{"formula": "orthorhombic ordered Sn₀.₂₅Ge₀.₂₅Si₀.₅O₂", "sg": "Cmmm, No. 65", "case": "under 20 GPa pressure", "xc": "PBEsol", "volume [Å3/atom]": 8.7}